Computed values

According to r2SCAN, YCa3B24 (space group Cmmm, no. 65) has a first-neighbor distance r(B–B) of 1.65 Å, a shortest Ca–B bond length of 3.02 Å and a shortest Y–B bond length of 3.03 Å. According to r2SCAN, IrLa4Ge (space group P21/m, no. 11) has a shortest La–Ir bond length of 2.84 Å and a shortest La–Ge bond length of 3.14 Å. At the r2SCAN level, GaRuSr (space group P4/nmm, no. 129) shows a shortest Ru–Ga bond length of 2.50 Å and a shortest Sr–Ga bond length of 3.11 Å. At the r2SCAN level, ZnPd5Sc3 (space group P63/mcm, no. 193) shows a shortest Sc–Pd bond length of 2.66 Å, a first-neighbor distance r(Pd–Pd) of 2.75 Å and a shortest Pd–Zn bond length of 2.75 Å.